First-principles data

crystal	system	method	shortest interfacial Mo-Ru bond, adsorbate Mo to substrate Ru [angstrom]	shortest interfacial Cl-Ru bond, adsorbate Cl to substrate Ru [angstrom]	shortest interfacial O-Ru bond, adsorbate O to substrate Ru [angstrom]
MoOCl4 adsorbed on bare Ru(0001)	coverage 0.99 per nm², reacted: split into MoOCl (on Ru) and 3 × Cl (on Ru), 3 Mo-Cl bonds opened	r2SCAN+rVV10	2.30	2.45	2.07